Computed values

With r2SCAN, we obtain for Ga1 P1 [F-43m] (shear plane (111), shear direction [11-2], remaining stresses zero) a separation of the gallium–phosphorus neighbours most extended by the load when sheared to 38.5% strain of 2.450 Å, a separation of the gallium–phosphorus neighbours most extended by the load when sheared to 42% strain of 2.461 Å, a separation of the gallium–phosphorus neighbours most extended by the load when sheared to 45.5% strain of 2.472 Å, a separation of the gallium–phosphorus neighbours most extended by the load when sheared to 49% strain of 2.482 Å and a separation of the gallium–phosphorus neighbours most extended by the load when sheared to 52.5% strain of 2.493 Å.